Computed values

β-silicon nitride (P6_3/m, No. 176), N vacancy complexed with Si-site Al, charge -1, spin 1/2, on the N site with 3 Si at a mean 1.73 Å, about Cs symmetry, nucleus: N with 2 Si at 1.70 Å and 1 Al at 1.89 Å, 2.98 Å from the atom with the most spin by PBEsol on HSE06 geometries => isotropic ¹⁴N hfcc 9.89 MHz, ¹⁴N dipolar HFCC A_dip (A∥ = A_iso + 2A_dip) 1.16 MHz, ¹⁴N nuclear quadrupole coupling constant -1.88 MHz, N↑ − N↓ in the atom's Voronoi cell 0.028 electrons